Calculations on C15 Al<sub>2</sub>Sc (Fd-3m) with r2SCAN yield an electronic density of states near the Fermi level (within about 0.2 eV) of 0.553 states/eV per atom.
Calculations on Ag<sub>2</sub>Li (P-62m) (ε = -3.6% along [1-100], all other strain components zero) with RPBE (remark: doubtful: the k-mesh, or the interpolation on it, may be too coarse) yield an electronic density of states near the Fermi level (within about 0.2 eV) of 0.255 states/eV per atom.
With PBEsol, we obtain for PtRuMn<sub>6</sub>C<sub>2</sub> (P4/mmm) (remark: doubtful) an electronic density of states near the Fermi level (within about 0.2 eV) of 0.692 states/eV per atom, a spin polarisation in the vicinity of the Fermi level of 5.24 % and a highest spin magnetic moment among all atomic sites of 3.005 Bohr magnetons.
Calculations on a sheet of Ta<sub>3</sub>Se<sub>4</sub>S<sub>2</sub> with r2SCAN yield an electronic density of states near the Fermi level (within about 0.2 eV) of 0.472 states/eV per atom.
Calculations on W2HfS6 (P3m1) with PBE+D3(BJ) yield an electronic density of states near the Fermi level (within about 0.2 eV) of 0.116 states/eV per atom.
With r2SCAN, we obtain for MoZr<sub>3</sub>Si<sub>4</sub> (Pm) (same cell size and shape as Ti<sub>3</sub>MoSi<sub>4</sub>) an electronic density of states near the Fermi level (within about 0.2 eV) of 0.433 states/eV per atom.
With LDA+SOC, we obtain for platinum ditelluride (P-3m1) an electronic density of states near the Fermi level (within about 0.2 eV) of 0.462 states/eV per atom and a mean magnitude of the group velocity on the Fermi surface of 5.376 10⁵ m/s.
Calculations on PtAlMo<sub>6</sub> (Pm-3) with PBEsol yield an electronic density of states near the Fermi level (within about 0.2 eV) of 0.603 states/eV per atom.